orthorhombic Ba3HfTi2O9 (Pmm2) by PBEsol (remark: doubtful) → hole mass (harmonic mean over directions) 1.206 m_e
rhombohedral Li2NbBiO6 (R3), +1% uniaxial strain parallel to [0001] by PBE → calculated band gap 1.7 eV
trigonal LaNdO3 (P3m1), -0.8% equibiaxial strain in (0001) by SevenNet-l3i5 (machine-learned potential) → energy relative to the unstrained cell 1.510 meV/atom, mean in-plane stress, positive in tension -1.889 GPa
In6Se5S, 2D slab, -1% equibiaxial in-plane strain by r²SCAN → electron affinity 4.1 eV
cubic Be4ReGa (F-43m), +1% uniaxial strain parallel to [111] by PBEsol (remark: doubtful) → energy relative to the unstrained cell -0.027 meV/atom
rhombohedral PdIr (R-3m), -1.2% equibiaxial strain in (0001) by PBEsol → strain normal to the (0001) plane 0.846 %
orthorhombic InGa2As3 (Imm2) by PET-MAD-S 1.6 (machine-learned potential) → formation energy -0.4 eV/atom
Al2GaBNSb3 (Amm2) by SevenNet-0 (machine-learned potential) → formation energy 0.0 eV/atom